r2SCAN meta-GGA gives a (110)-oriented surface of CoPtAgAl (No. 216) (8.6 Å thick film) (remark: doubtful: it includes the strain energy of another functional's geometry) a surface energy σ of 1.25 J/m2.

r2SCAN+rVV10 predicts that a (110)-oriented surface of B2 VFe (8.0 Å thick film) (remark: doubtful: it includes the strain energy of another functional's geometry) has a surface energy σ of 2.86 J/m2.

r2SCAN meta-GGA predicts that a (11-20)-oriented surface of IrPtAu2 (No. 187) (8.3 Å thick film) has a surface energy σ of 1.45 J/m2.

PET-OMat-S (machine-learned potential) predicts that the (11-20) surface of CrPtTe2 (P-3m1) (6.2 Å film) has a surface energy σ of 0.39 J/m2.

SevenNet-0 (machine-learned potential) predicts that the (110) surface of chalcopyrite ZnSiP2 (I-42d) (9.5 Å film) has a surface energy σ of 0.64 J/m2.

PET-OMAD-S (machine-learned potential) predicts that a (001)-oriented surface of MnP-type nickel monosilicide (No. 62) (8.4 Å thick film) has a surface energy σ of 1.98 J/m2.

optB88-vdW gives the (110) surface of Rb2SiF6 (Fm-3m) (12.2 Å film) (remark: doubtful: it includes the strain energy of another functional's geometry) a surface energy σ of 0.36 J/m2.

r2SCAN meta-GGA predicts that a (100)-oriented surface of GeSi2C2Sn (No. 44) (4.7 Å thick film) has a surface energy σ of 1.75 J/m2.

AM05 gives the (110) surface of NaBi (P4/mmm) (12.0 Å film) a surface energy σ of 0.37 J/m2.

r2SCAN meta-GGA predicts that the (010) surface of GeSiO4 (Cmmm) (15.3 Å film) has a surface energy σ of 1.28 J/m2.

GGA-PBE predicts that the (010) surface of TiPtNiAl3 (Amm2) (5.8 Å film) (remark: doubtful: it includes the strain energy of another functional's geometry) has a surface energy σ of 1.75 J/m2.

r2SCAN meta-GGA predicts that the (11-20) surface of Hf2CN (R-3m) (8.1 Å film) has a surface energy σ of 3.42 J/m2.